DFT results

r2SCAN+rVV10 gives the band of the O-H stretch of OH bonded to Hf (the highest in wavenumber of 3 such; one mode per cell) at the reacting site before the step Hf-O-H* + Zr(NMe2)4 → Hf-O-Zr(NMe2)3* + HNMe2 (earlier: HfCl4 binds at O-H and loses Cl as HCl, then H2O replaces the grafted group's Cl with OH, releasing HCl (three times)) on SiO2(101) (α-cristobalite, 4.9 single silanols/nm²) (1.6 nm² cell) (remark: such values missed their lab check in r2SCAN+rVV10) a harmonic wavenumber of 3928 cm-1, an anharmonic wavenumber (Morse estimate) of 3743 cm-1 and a harmonic wavenumber with D in place of H of 2864 cm-1.